Formula	System	Functional	Remark	Result
elementary step Si2H6* → SiH3SiH2* + H* on (CH3)3CN-covered Mo(110) with 1.7 preadsorbed (CH3)3CN per nm²	A = 1.75 nm²	harmonic transition-state theory on r²SCAN+rVV10//rev-vdW-DF2	the same calculation in rev-vdW-DF2 missed its lab check on clean surfaces' barriers; an adsorbed state may be short-lived; only a state on top of the layer, and a chemisorbed one may have been missed; it may split as it lands; the saddle is mainly another motion than the bond's breaking	log10 of the forward rate constant in s⁻¹ (200 °C) 11.7; log10 of the forward rate constant in s⁻¹ (300 °C) 11.7; log10 of the forward rate constant in s⁻¹ (400 °C) 11.6
the reaction RuO(CH2CHCHCH2)* → Ru(CH2CHCHCH2)* + O* on Ru(10-11)	-	harmonic transition-state theory on RPBE//rev-vdW-DF2	-	log10 of the forward rate constant in s⁻¹ (200 °C) 10.5; log10 of the forward rate constant in s⁻¹ (300 °C) 11.0; log10 of the forward rate constant in s⁻¹ (400 °C) 11.3; log10 of the backward rate constant in s⁻¹ (300 °C, per site at unit coverages) 8.3